{"formula": "orthorhombic W₄AlTi", "sg": "#65", "case": "1 + 1 superlattice", "xc": "r²SCAN+rVV10", "density of states within about 0.4 eV of the Fermi energy [states/eV per atom]": 0.624}
{"formula": "hexagonal lanthanum digermanide (LaGe₂)", "sg": "#191", "xc": "PBE+D3(BJ)", "density of states within about 0.4 eV of the Fermi energy [states/eV per atom]": 0.602}
{"formula": "monoclinic NiPtPdTiSi₄", "sg": "#6", "case": "2 + 2 superlattice", "xc": "rSCAN", "remark": "doubtful: the average over energy may be far from the value at the Fermi level itself, and can even change the other way", "density of states within about 0.4 eV of the Fermi energy [states/eV per atom]": 0.518}
{"formula": "Pt4S3Se4Te", "sg": "P3m1", "xc": "r2SCAN", "density of states within about 0.4 eV of the Fermi energy [states/eV per atom]": 0.518}
{"formula": "CoNiSi4", "sg": "P4/mmm", "xc": "PBE", "density of states within about 0.4 eV of the Fermi energy [states/eV per atom]": 0.195}
{"formula": "HfZrS2TeSe", "sg": "P3m1", "case": "2 + 2 superlattice", "xc": "LDA (VWN)", "density of states within about 0.4 eV of the Fermi energy [states/eV per atom]": 0.189}
{"formula": "hexagonal ScLu", "sg": "#187", "xc": "PBE+U", "density of states within about 0.4 eV of the Fermi energy [states/eV per atom]": 1.658}
{"formula": "monoclinic ordered TiSe₀.₅S₀.₅", "sg": "#14", "case": "2 + 2 superlattice", "xc": "PBE", "remark": "doubtful: the average over energy may be far from the value at the Fermi level itself, and can even change the other way", "density of states within about 0.4 eV of the Fermi energy [states/eV per atom]": 0.643}
{"formula": "trigonal ordered LuAuSn₀.₅Ge₀.₅", "sg": "#156", "case": "2 + 2 superlattice", "xc": "optB88-vdW", "density of states within about 0.4 eV of the Fermi energy [states/eV per atom]": 0.181}
{"formula": "tetragonal NiV₆Si", "sg": "#115", "case": "2 + 2 superlattice", "xc": "LDA", "density of states within about 0.4 eV of the Fermi energy [states/eV per atom]": 1.183}
{"formula": "orthorhombic AlMgIr₂Y₂", "sg": "#51", "case": "2 + 2 superlattice", "xc": "PBEsol", "density of states within about 0.4 eV of the Fermi energy [states/eV per atom]": 0.646}
{"formula": "monoclinic Ni₂RuPtSi₂Ge₂", "sg": "#6", "case": "1 + 1 superlattice", "xc": "PBEsol", "density of states within about 0.4 eV of the Fermi energy [states/eV per atom]": 0.346}